| crystal | functional | remark | V_Ta migration barrier along [1-10] [eV] | V_Ta migration barrier along [11-1] [eV] | Ta SIA migration energy along [1-10] [eV] | Ta SIA migration energy along [11-1] [eV] |
|---|---|---|---|---|---|---|
| Ta self-diffusion along the Σ3 (112)[1-10] symmetric tilt grain boundary in bcc Ta | r2SCAN | this method missed its lab check | 0.75 | 0.42 | 1.30 | 0.00 |